A15 Mo₃Os | linear response in PBEsol | electron-phonon coupling strength 1.35
ZrBeSi in #194 | linear response in PBEsol | electron-phonon coupling strength 0.11